Calculated properties

[r²SCAN+U + SOC] orthorhombic CoYO₃, mobile electrons: Seebeck coefficient (1e+18 cm⁻³ doping, 300 K) = -659 μV/K, Seebeck coefficient (1e+19 cm⁻³ doping, 300 K) = -461 μV/K, Seebeck coefficient (1e+20 cm⁻³ doping, 300 K) = -270 μV/K, Seebeck coefficient (1e+21 cm⁻³ doping, 300 K) = -121 μV/K
[r²SCAN] L12 Mn₃Sb: high-frequency edge of the phonon DOS = 232 1/cm, centroid of the phonon DOS = 146 1/cm, Debye temperature from the mean lattice vibrational frequency = 280 K, maximum phonon gap = 0 1/cm, vibrational energy at 0 K = 27.2 meV per atom, c_V(298 K) = 0.333 J/(g K)
[r²SCAN] β-Ge3N4 (P63/m): hole Fröhlich polaron binding energy = 240 meV, Fröhlich binding energy for electrons = 57 meV
[r²SCAN] Na5SnP3 (P21/c): high-frequency edge of the phonon DOS = 346 1/cm, frequency of the uppermost LO branch as q → 0 = 346 1/cm, centroid of the phonon DOS = 167 1/cm, Debye temperature from the mean lattice vibrational frequency = 320 K, maximum phonon gap = 9 1/cm, vibrational energy at 0 K = 31.0 meV per atom
[r²SCAN] CuGePS (R3m, #160), at a temperature of 300 K: frequency at which the normalised accumulated lattice thermal conductivity reaches 50% = 53 1/cm, frequency at which the normalised accumulated lattice thermal conductivity reaches 90% = 115 1/cm
[HSE06 + SOC] SrGeF₆ (R-3, #148), mobile electrons: Seebeck coefficient (1e+18 cm⁻³ doping, 900 K) = -573 μV/K, Seebeck coefficient (1e+19 cm⁻³ doping, 900 K) = -376 μV/K, Seebeck coefficient (1e+20 cm⁻³ doping, 900 K) = -188 μV/K
[r²SCAN] Y2Rh12Si7 (P-3): d_NN(Rh–Si) = 2.36 Å, d_NN(Y–Si) = 3.07 Å
[r²SCAN+rVV10] 3R-ZrCl2 (R3m), at 300 K: lattice contribution to the thermal conductivity parallel to a = 37 W/(m K), κ_L along b = 37 W/(m K), κ_ph ∥ c = 1.9 W/(m K)
[r²SCAN + SOC] Zn₂MgAs₂ (P-3m1, #164) (remark: The undoped crystal's own electrons and holes change the coefficient by 10 μV/K or more up to 10¹⁹ per cm³ at 600 K and up to 10²⁰ at 900 K, and the second set's often at heavier doping and lower temperature too. Those values, of which some even have their sign reversed, hang on the gap, and on giving electrons and holes the same relaxation time. r2SCAN usually makes a gap too narrow. HSE06 gives these bands a gap of 0.58 eV): thermopower S (undoped, a direction, 300 K) = -428 μV/K, thermopower S (undoped, a direction, 600 K) = -279 μV/K, thermopower S (undoped, a direction, 900 K) = -219 μV/K, undoped thermopower at 300 K with ∇T along c = -599 μV/K, undoped thermopower at 600 K with ∇T along c = -332 μV/K, undoped thermopower at 900 K with ∇T along c = -238 μV/K
[r²SCAN+rVV10] Cu2MnAlTe4 (I-42m): Cu-projected ⟨ω_ph⟩ = 132 1/cm, Mn-projected ⟨ω_ph⟩ = 166 1/cm, Al-projected ⟨ω_ph⟩ = 271 1/cm, Te-projected ⟨ω_ph⟩ = 110 1/cm
[r²SCAN+U] MoCrAlO₆ (P4₂nm, #102) (remark: without LO-TO splitting): maximum zone-center phonon frequency (no LO-TO splitting) = 843 1/cm
[r²SCAN] VTiMnSe₄ (Cm, #8), at a temperature of 300 K: third-order force as a percentage of the second-order force for classical thermal displacements = 18, four-phonon scattering as a percentage of all scattering of heat-carrying phonons = 6, tunnelling contribution as a percentage of thermal conductivity = 5